First-principles data

amorphous Si₃N₄ slab with 4.3 F/nm² and 4.3 NH/nm² on its surface, N atom (bonded to 2 H and C, and to Si of the surface; donating an H bond to N) of intact adsorbed aniline, adsorption density 0.86 nm⁻²
functional: HSE06 ΔSCF on r2SCAN+rVV10 geometries
remark: not checked against measurements; one small patch, and a learned potential made the glass; the surface is metastable, as it has a lower form
N 1s binding energy minus that of N bonded to 2 H and C in gas-phase aniline: 0.34 eV

fluorinated monoclinic HfO2(001), with 7.6 bridging F per nm², N atom (in H6NSi2; bonded to 2 Si, and to Hf of the surface) of reacted trisilylamine (split into H6NSi2 (on Hf) and SiH3 (on O)), coverage 0.95 per nm²
functional: r2SCAN ΔSCF on r2SCAN+rVV10 geometries
remark: not checked against measurements; one of several forms of this termination; the surface is metastable, as it has a lower form; other products may be lower
nitrogen 1s core-electron binding energy shift (ΔCEBE) from N bonded to 3 Si in gaseous SiH₃(NSi₂H₆): -1.57 eV
N 1s binding-energy shift excluding final-state relaxation, relative to N coordinated to 3 Si in gaseous SiH₃(NSi₂H₆): -0.09 eV
N 1s BE shift due to final-state effects, referenced to N with 3 bonded Si neighbors in SiH₃(NSi₂H₆) vapor: -1.48 eV

c-boron nitride, beryllium–hydrogen defect pair (Be_{B}–Hᵢ), charge 0, atom: N with 1 H at 1.02 Å and 3 B at 1.56 to 1.57 Å, 1.0 Å from the defect
functional: HSE06 ΔSCF on r2SCAN geometries
remark: such values missed their lab check
N 1s binding energy shift with respect to the pristine bulk: 0.76 eV

Al₀.₂₅Ga₀.₇₅N coherently grown on (0001)-oriented GaN, N atom (bonded to 3 Ga at 1.87 to 1.98 Å and 1 Al at 1.94 Å; 3.3 Å from the defect's centre; 4.2 Å into the Al0.25Ga0.75N from the interface at the N face (000-1) of GaN) at an N vacancy (charge +3; 4.1 Å into the Al0.25Ga0.75N from the interface at the N face (000-1) of GaN) in a stack
functional: r2SCAN ΔSCF on HSE06 geometries
remark: atoms' shifts narrowly missed their lab check; one small model of the interface; the alloy is an ordered stand-in; includes this model's interface dipole
N 1s core-level shift relative to the mean binding energy inside defect-free GaN: 1.24 eV

unpassivated silicon (100) in the p(2×2) tilted-dimer structure, N atom (bonded to 2 C and Zr) of intact adsorbed ZrCp(NMe2)3, adsorption density 0.85 nm⁻²
functional: HSE06 ΔSCF on r2SCAN+rVV10 geometries
remark: not checked against measurements; partly dissociated, with a bond stretched by over 18%
nitrogen 1s core-level binding-energy shift relative to gas-phase CpZr(NMe2)3 N bonded to 2 C and Zr, averaged over 3 atoms: 0.38 eV

bare rutile-phase TiO₂ (110) substrate, N atom (in C6H18HfN3; bonded to 2 C and Hf) of reacted Hf(NMe2)4 (split into C6H18HfN3 (on O and Ti) and C2H6N (on Ti)), adsorption density 0.87 nm⁻²
functional: r2SCAN ΔSCF on r2SCAN+rVV10 geometries
remark: not checked against measurements; other products may be lower
N 1s core-electron binding energy shift (ΔCEBE) relative to N coordinated by 2 C and one Hf in the free TDMAH molecule: 0.84 eV
initial-state contribution to ΔCEBE(N 1s) w.r.t. N bonded to 2 C and Hf in an isolated Hf(NMe2)4 molecule: 1.95 eV
N 1s binding-energy shift due to final-state effects, relative to nitrogen bonded to 2 C and Hf in gaseous tetrakis(dimethylamido)hafnium: -1.11 eV

α-cristobalite SiO₂(101) slab with single (Q3) silanols at a coverage of 4.9 nm⁻², N atom (in C4H12NO3Si; bonded to 2 C and Si) of the adsorbed product of the step O-SiH2(NEt2)* + O3 → O-SiH2(NEtCHMe-OOOH)* (earlier: SiH2(NEt2)2 binds at O-H and loses NEt2 as HNEt2), adsorption density 0.61 nm⁻²
functional: r2SCAN ΔSCF on r2SCAN+rVV10 geometries
remark: not checked against measurements; the product may have lower forms
N 1s core-level shift (CLS) vs. N bonded to 2 C and Si in gas-phase BDEAS: 0.87 eV
initial-state part of the N 1s shift (relative to N bonded to 2 C and Si in gaseous SiH2(NEt2)2): 1.40 eV
final-state (screening) part of the N 1s shift (relative to N bonded to 2 C and Si in gaseous SiH2(NEt2)2): -0.53 eV

Si3N4 on the polar faces of GaN, N atom (bonded to 4 Ga at 1.86 to 2.01 Å; 3.2 Å from the defect's centre; 6.0 Å into the GaN from the interface at the N face (000-1) of GaN) at an N vacancy (charge +3; 6.0 Å into the GaN from the interface at the N face (000-1) of GaN) in a stack
functional: HSE06 ΔSCF
remark: atoms' shifts narrowly missed their lab check; one small model of the interface
N 1s binding energy shift with respect to the same atom without the defect: 1.34 eV

NiSi(010) (clean surface, Pnma indexing, b = shortest axis), N atom (bonded to 2 C and Ta, and to Ni of the surface) of intact adsorbed Ta(NtBu)(NEt2)3, adsorption density 0.44 nm⁻²
functional: PBEsol ΔSCF on r2SCAN+rVV10 geometries
remark: not checked against measurements; the thin slab distorts; the surface is metastable, as it has a lower form
core-level N 1s binding-energy shift (relative to N bonded to 2 C and Ta in gaseous Ta(NtBu)(NEt2)3, after adding the adsorbate-free surface's work function): 0.41 eV

bare (001) surface of C54-TiSi₂, N atom (in C3H8N; bonded to 2 C, and to Ti of the surface) of reacted Ti(NEtMe)4 (split into C9H24N3Ti (on Si and Ti) and C3H8N (on Ti)), adsorption density 0.64 nm⁻²
functional: PBEsol ΔSCF on r2SCAN+rVV10 geometries
remark: not checked against measurements; the thin slab distorts; the surface is metastable, as it has a lower form; other products may be lower
core-level N 1s binding-energy shift (relative to N bonded to 2 C and Ti in gaseous Ti(NEtMe)4, after adding the adsorbate-free surface's work function): -1.22 eV

amorphous Ta₂O₅ sandwiched between TiN(001) electrodes with 5.2 additional O atoms/nm², N atom (bonded to 4 Ti at 1.95 to 2.04 Å; 2.8 Å from the defect's centre; in the electrode's outer plane) at interstitial O (1.8 Å into the amorphous Ta2O5 from the electrode's outer plane) in a stack
functional: LAK ΔSCF on r2SCAN geometries
remark: atoms' shifts narrowly missed their lab check; one small model of the interface; includes a wider rearrangement of the stack; atoms move off their sites
N 1s binding energy shift with respect to the same atom without the defect: -0.63 eV

2H-aluminum nitride, boron–calcium defect pair (BAl–CaAl), charge -1, atom: N with 1 B at 1.45 Å, 2 Al at 1.87 Å and 1 Ca at 2.24 Å, 1.5 Å from the defect
functional: PBEsol ΔSCF on r2SCAN geometries
remark: such values missed their lab check
N 1s binding energy shift with respect to the pristine bulk: -0.66 eV

Ta(110) (clean surface), N atom (in C6H18N3Si; bonded to 2 C and Si, and to Ta of the surface; one of 2 alike) of reacted SiH(NMe2)3 (split into C6H18N3Si (on Ta) and H (on Ta)), adsorption density 0.81 nm⁻²
functional: RPBE ΔSCF on r2SCAN+rVV10 geometries
remark: not checked against measurements; other products may be lower
N 1s CLS (ref.: N bonded to 2 C and Si in SiH(NMe2)3 gas, WF of adsorbate-free surface added): 0.06 eV

Mo(110) (clean surface), N atom (bonded to 2 H and C, and to Mo of the surface; donating an H bond to O) of intact adsorbed (3-aminopropyl)triethoxysilane, adsorption density 0.65 nm⁻²
functional: PBEsol ΔSCF on r2SCAN+rVV10 geometries
remark: not checked against measurements
core-level N 1s binding-energy shift (relative to N bonded to 2 H and C in gaseous APTES, after adding the adsorbate-free surface's work function): 0.24 eV

Cu(111) (clean surface), N atom (bonded to 2 C and Ti; N-C 1.45 to 1.46 Å, N-Ti 1.91 Å) of intact adsorbed Ti(NMe2)4, adsorption density 0.67 nm⁻²
functional: RPBE ΔSCF on r2SCAN+rVV10 geometries
remark: not checked against measurements
N 1s binding energy shift with respect to N bound to 2 C and one Ti in gas-phase TDMAT (work function of the adsorbate-free surface added): 0.02 eV